DFT results

Task: estimate the r²SCAN+rVV10 result for the reaction O-Ta(OEt)4* + H2O → O-Ta(OH)(OEt)3* + EtOH (co-reactant's ligand exchange; following O-H* + Ta(OEt)5 → O-Ta(OEt)4* + EtOH; the grafted Ta is bonded to one O and one OH of the surface) on α-cristobalite SiO$_{2}$(101) at a hydroxyl coverage of 4.9 nm⁻² (one OH per silanol Si) (cell area 1.63 nm²).
Answer: energy of the slab's highest occupied state with respect to vacuum prior to reaction -6.57 eV, energy of the slab's lowest unoccupied state relative to the vacuum level before reaction -1.52 eV and change in the slab's outward dipole per supercell on going from the initial surface to the saddle point 0.05 e Å

Task: estimate the r²SCAN+rVV10 result for the etch step (*Ge)(*GeH)GeF2 + H2O(g) → (*Ge)GeF2(OH) + *GeH2 (H2O breaking the Ge-Ge chain bond; once the site has reacted with 1 HF) on Ge(110) with a monolayer of H (one on each outermost Ge atom) (cell area 1.36 nm²) (remark: its k-points omit Γ, so the gap may be too wide).
Answer: energy of the highest occupied state of the initial slab, referenced to vacuum -5.24 eV and slab LUMO energy vs. vacuum before the reaction step -3.19 eV

Q: What does r²SCAN+rVV10 give for the reaction OH* + HCOOH → O2CH* + H2O (surface group's replacement) on hydroxylated monoclinic HfO2(-111), with 2.3 terminal OH and 2.3 bridging OH per nm² (1.31 nm² cell)?
A: The energy of the slab's highest occupied state with respect to vacuum prior to reaction is -7.02 eV, the energy of the slab's lowest unoccupied state relative to the vacuum level before reaction is -2.18 eV, the top of the slab's occupied states referenced to vacuum after the step once any gaseous product has left is -6.74 eV and the E$_{LUMO}$ of the reacted slab vs. vacuum (any gas-phase product removed) is -1.98 eV.

Q: What does r²SCAN+rVV10 give for the etch step F(g) → F (on the site's neighbour Si), with the surface's Si-Si (the named bond) parted (the first reaction of F• near the Si-Si chain bond of (*Si)(*SiH)SiF2; once the site has reacted with 1 HF) on Si(110) with a monolayer of H (one on each outermost Si atom) (cell area 1.25 nm²) (remark: its k-points omit Γ, so the gap may be too wide)?
A: The energy of the highest occupied state of the initial slab, referenced to vacuum is -5.50 eV and the slab LUMO energy vs. vacuum before the reaction step is -3.45 eV.

Task: estimate the r²SCAN+rVV10 result for the etch step (*N)2SiF2 + HF(g) → (*N)SiF3 + *NH (HF breaking the Si-N back bond; once the site has reacted with 1 HF) on amorphous Si$_{3}$N$_{4}$ substrate covered with NH$_{2}$ at 4.3 per nm² and NH at 4.3 per nm² (at the Si atom initially bonded to two F (1.59, 1.60 Å) and two N (1.72, 1.73 Å), 1.72 Å bond cleaved, 1.16 nm² surface cell) (remark: one patch of a glass that a learned potential made; one site of one small amorphous model; the surface is metastable, as it has a lower form).
Answer: energy of the highest occupied state of the initial slab, referenced to vacuum -5.00 eV, slab LUMO energy vs. vacuum before the reaction step -1.09 eV, μ$_{⊥}$(TS) − μ$_{⊥}$(initial surface) per cell, positive toward the vacuum -0.33 e Å and transition-state Hirshfeld charge of the reacting nitrogen atom -0.28 e

Task: estimate the r²SCAN+rVV10 result for the reaction O-H* + WF6 → O-WF5* + HF (first ligand exchange) on α-Al$_{2}$O$_{3}$(0001) hydroxylated to 5.1 terminal OH/nm² and 5.1 bridging OH/nm² (cell area 1.37 nm²).
Answer: top of the slab's occupied states referenced to vacuum after the step once any gaseous product has left -7.78 eV, E$_{LUMO}$ of the reacted slab vs. vacuum (any gas-phase product removed) -5.12 eV and Δμ$_{⊥}$ per cell after the step vs. the surface before it (positive outward, any gas product removed) -0.24 e Å